First-principles data

r²SCAN predicts that the LiNbO3-type O3SnZn(01-15) surface [R3c, No. 161] (remark: may be polar) has a surface energy of 1.64 J/m².